Computed values

With PBEsol, we obtain for an orthorhombic intermetallic Ta2Rh3(010) slab (Fdd2) (6.6 Å thick film) a density of states within about 0.2 eV of the Fermi level of 1.010 states/eV per atom.
With LDA, we obtain for tetragonal intermetallic IrCo2Al (P4/mmm) a density of states within about 0.2 eV of the Fermi level of 1.321 states/eV per atom and a mean Fermi velocity of 2.435 10⁵ m/s.
Calculations on a rhombohedral intermetallic Zn3Al(11-20) slab (R-3m) (7.0 Å thick film) with PBEsol yield a density of states within about 0.2 eV of the Fermi level of 0.406 states/eV per atom.
With HSE06, we obtain for the (110) surface of Pd3NiCu2 (P4/mmm) (8.3 Å film) a density of states within about 0.2 eV of the Fermi level of 0.217 states/eV per atom, a spin polarisation near the Fermi level of -20.63 % and a largest spin moment on one atom of 1.555 μB.
With r2SCAN+SOC, we obtain for a tetragonal intermetallic BaIrPdIn2(100) slab (P4/nmm) (7.0 Å thick film) a density of states within about 0.2 eV of the Fermi level of 0.656 states/eV per atom.
Calculations on a tetragonal intermetallic Mg4Ag5Bi(110) slab (P4/mmm) (4.8 Å thick film) with r²SCAN (remark: doubtful) yield a density of states within about 0.2 eV of the Fermi level of 0.388 states/eV per atom.
Calculations on a (001) slab of orthorhombic strontium ruthenium germanide (SrRu2Ge2) (Fddd) (9.7 Å thick film) with rMS-RPBEl yield a density of states within about 0.2 eV of the Fermi level of 0.485 states/eV per atom.
Calculations on a (010) slab of orthorhombic titanium germanide (Ti3Ge) (Cmcm) (9.1 Å thick film) with PBEsol yield a density of states within about 0.2 eV of the Fermi level of 1.156 states/eV per atom.
Calculations on a (101)-cut slab of intermetallic Nb8Ru (parent-cubic {310} orientation, thickness of about 9 Å, with replacement of the outermost niobium by tantalum) with r²SCAN yield a density of states within about 0.2 eV of the Fermi level of 0.952 states/eV per atom.
Calculations on an InTi2N MAX phase(10-10) slab (10.6 Å thick film) with r2SCAN+SOC yield a density of states within about 0.2 eV of the Fermi level of 0.834 states/eV per atom.
With vdW-DF3-opt1, we obtain for the (110) surface of Nb5Mo4Co (P4/mmm) (4.5 Å film) (remark: doubtful) a density of states within about 0.2 eV of the Fermi level of 1.379 states/eV per atom.
With r2SCAN+SOC, we obtain for the (100) surface of ZrIrP (Pnma) (13.0 Å film) a density of states within about 0.2 eV of the Fermi level of 0.329 states/eV per atom.